DFT results

According to HSE06, a (110) slab of tetragonal Mg3Au4Zn (space group P4/mmm, tetragonal) (6.9 Å thick layer) (remark: doubtful: it includes the strain energy of another functional's geometry) has a surface energy of 0.85 J m-2.
At the HSE06 level, a (0001) slab of rhombohedral Pd6AuIn8 (space group R-3, rhombohedral) (11.0 Å thick layer) (remark: doubtful: it includes the strain energy of another functional's geometry) shows a surface energy of 0.90 J m-2.
According to r2SCAN+rVV10, a (001) slab of orthorhombic Ca3InN3 (space group Cmcm, orthorhombic) (5.0 Å thick layer) (remark: doubtful: it includes the strain energy of another functional's geometry) has a surface energy of 0.80 J m-2.
According to PBEsol+D3(BJ), a (100) slab of orthorhombic SrAuP (space group Cmc21, orthorhombic) (12.0 Å thick layer) (remark: doubtful: it includes the strain energy of another functional's geometry) has a surface energy of 0.82 J m-2.